{"compound": "In2HfF6", "space_group": "P-3m1", "method": "HSE06+D3", "highest vibration at Γ, without the longitudinal shift, in HSE06 [cm⁻¹]": 618, "scattering efficiency of the strongest Raman line above 50 cm⁻¹ in HSE06 [10⁻⁹ per cm and steradian]": 7264.3, "share of the strongest Raman line in the spectrum's area, in HSE06 [%]": 95, "scattering efficiency of all the Raman lines above 50 cm⁻¹, longitudinal ones aside, in HSE06 [10⁻⁹ per cm and steradian]": 7656.7, "frequency of the strongest Raman line in HSE06 [cm⁻¹]": 84}